Task: estimate the LC-ωPBE-D3(BJ)/SMD//B3LYP-D4 result for the Si-N bond-breaking reaction in wet etching of silicon nitride by aqueous F⁻ (cluster model Si(OH)3-NHSi(NH2)3) (extra explicit waters: 3, etchant: 1 M, mechanism: associative) (remark: this method missed its lab check).
Answer: Gibbs energy of the reactant complex relative to the separated reactants (25 °C) 20.0 kJ/mol, Gibbs energy of the first transition state relative to the separated reactants (Si-F forms, 25 °C) 55.1 kJ/mol, Gibbs energy of the first intermediate relative to the separated reactants (adduct, 25 °C) 45.9 kJ/mol, Gibbs energy of the second transition state relative to the separated reactants (2 H transfers, 25 °C) 75.2 kJ/mol, Gibbs energy of the second intermediate relative to the separated reactants (adduct, 25 °C) 52.2 kJ/mol and Gibbs energy of the third transition state relative to the separated reactants (Si-N breaks, 25 °C) 64.1 kJ/mol

Task: estimate the ωB97M-V/SMD//B3LYP-D4 result for the aqueous cleavage of the Si-Si bond of SiH2-Si on an edge of a ten-atom cage cut from silicon and capped with H, as on a (100) face (a cluster model of silicon) by acid hydrolysis with H3O⁺ (reactants plus 3 explicit H2O, etchant conc. 1 M, direct non-adduct route) (remark: this method missed its lab check; probably too high, as the hydronium must stay beside the bond).
Answer: Gibbs energy of the reactant complex relative to the separated reactants (25 °C) 33.9 kJ/mol, Gibbs energy of the transition state relative to the separated reactants (Si-O forms, Si-Si breaks and 2 H transfers, 25 °C) 170.2 kJ/mol and Gibbs energy of the product complex relative to the separated reactants (25 °C) 5.6 kJ/mol

Q: What does LC-ωPBE-D3(BJ)/SMD//B3LYP-D4 give for the aqueous cleavage of the Si-C bond of Si(OH)2F-CH2SiH3 (a cluster model of SiC or SiCO) by water (helped by NH3) (3 further explicit waters, etchant at 1 mol/L, associative path) (remark: this method missed its lab check)?
A: The Gibbs energy of the reactant complex relative to the separated reactants (25 °C) is 11.8 kJ/mol, the Gibbs energy of the first transition state relative to the separated reactants (Si-O forms and H transfer, 25 °C) is 47.9 kJ/mol, the Gibbs energy of the intermediate relative to the separated reactants (adduct, 25 °C) is 28.7 kJ/mol, the Gibbs energy of the second transition state relative to the separated reactants (Si-C breaks and H transfer, 25 °C) is 137.2 kJ/mol and the Gibbs energy of the product complex relative to the separated reactants (25 °C) is -69.7 kJ/mol.

Q: What does PBE0-D3(BJ)/SMD//B3LYP-D4 give for Si-O scission by HF with H3O⁺ (aqueous, HSQ cluster model SiH(OH)2-OSiH3) (explicit solvation by 3 extra waters, 1 molar etchant in preassociated form, associative channel) (remark: this method missed its lab check)?
A: The Gibbs energy of the reactant complex relative to the separated reactants (25 °C) is 17.7 kJ/mol.

Q: What does ωB97M-V/C-PCM//B3LYP-D4 give for the rupture of the Si–Si bond in Si(SiH3)2F-SiH3 (a cluster representing silicon) by hydrolysis in aqueous medium with H3PO4 as promoter (extra explicit waters: 3, etchant: 1 M, mechanism: associative) (remark: this method missed its lab check)?
A: The Gibbs energy of the reactant complex relative to the separated reactants (25 °C) is 17.9 kJ/mol, the Gibbs energy of the first transition state relative to the separated reactants (Si-O forms and 2 H transfers, 25 °C) is 101.4 kJ/mol, the Gibbs energy of the first intermediate relative to the separated reactants (adduct, 25 °C) is 72.6 kJ/mol, the Gibbs energy of the second transition state relative to the separated reactants (Si-Si breaks, 25 °C) is 116.9 kJ/mol, the Gibbs energy of the second intermediate relative to the separated reactants (with the bond broken and a new group on the center, 25 °C) is 117.0 kJ/mol and the Gibbs energy of the third transition state relative to the separated reactants (2 H transfers, 25 °C) is 115.7 kJ/mol.

Task: estimate the LC-ωPBE-D3(BJ)/SMD//B3LYP-D4 result for SiGe oxide etching by OH⁻(aq) (cluster Ge(OH)3-OSiH3, Ge-O bond broken) (extra explicit waters: 4, etchant: 1 M, mechanism: associative) (remark: this method missed its lab check).
Answer: Gibbs energy of the reactant complex relative to the separated reactants (25 °C) -3.4 kJ/mol, Gibbs energy of the first transition state relative to the separated reactants (Ge-O forms, 25 °C) 22.4 kJ/mol, Gibbs energy of the first intermediate relative to the separated reactants (adduct, 25 °C) 16.8 kJ/mol, Gibbs energy of the second intermediate relative to the separated reactants (adduct, 25 °C) -18.8 kJ/mol, Gibbs energy of the third transition state relative to the separated reactants (Ge-O breaks, 25 °C) 8.3 kJ/mol and Gibbs energy of the product complex relative to the separated reactants (25 °C) -16.9 kJ/mol

Q: What does ωB97M-V/C-PCM//B3LYP-D4 give for the aqueous oxidation of the Si-H bond of Si(GeH3)3-H (a cluster model of SiGe) by ClO⁻ (3 further explicit waters, etchant at 1 mol/L, multistep oxidation) (remark: this method missed its lab check)?
A: The Gibbs energy of the reactant complex relative to the separated reactants (25 °C) is 43.4 kJ/mol, the Gibbs energy of the first transition state relative to the separated reactants (Si-O forms, 25 °C) is 41.4 kJ/mol, the Gibbs energy of the intermediate relative to the separated reactants (adduct, 25 °C) is 38.1 kJ/mol, the Gibbs energy of the second transition state relative to the separated reactants (H-O forms, Si-H breaks and O-Cl breaks, 25 °C) is 92.3 kJ/mol and the Gibbs energy of the product complex relative to the separated reactants (25 °C) is -364.8 kJ/mol.

Q: What does ωB97M-V/SMD//B3LYP-D4 give for the wet-etch step in which aqueous F⁻ breaks the Sn-N bond of SnF3-NHSn(OH)3 (a surface cluster model of surface-oxidized tin nitride) (3 extra explicit H2O, [etchant] = 1 M, incoming ligand coordinates to the metal first) (remark: this method missed its lab check; includes the metal's uptake of water; the metal may hold too few waters; forms with a further bridge, which can be much lower, were left out)?
A: The Gibbs energy of the reactant complex relative to the separated reactants (25 °C) is -162.8 kJ/mol, the Gibbs energy of the first transition state relative to the separated reactants (Sn-F forms, 25 °C) is -129.5 kJ/mol, the Gibbs energy of the intermediate relative to the separated reactants (with the bond whole and a new group other than water on the metal, 25 °C) is -208.4 kJ/mol, the Gibbs energy of the second transition state relative to the separated reactants (Sn-O forms and Sn-N breaks, 25 °C) is -102.9 kJ/mol and the Gibbs energy of the product complex relative to the separated reactants (25 °C) is -203.8 kJ/mol.